First-principles data

[GW (G0W0 from PBE)] YAlO3 in Cc: calculated smallest direct gap = 5.546 eV
[PBEsol0] BaTiO3 in C2221, +0.5% uniaxial strain along [001]: calculated smallest direct gap = 4.369 eV; vs experiment: unstrained BaTiO3 (tetragonal, P4mm): smallest direct gap 3.13 eV (single crystal, 298 K, from k^2 extrapolation, optical absorption edge)
[PBE] SnSiO4 in P2, (001)-plane biaxial strain: +2%: calculated smallest direct gap = 2.645 eV
[PBE] InGa2N3 in R3, (0001)-plane biaxial strain: +2.4%: calculated smallest direct gap = 0.606 eV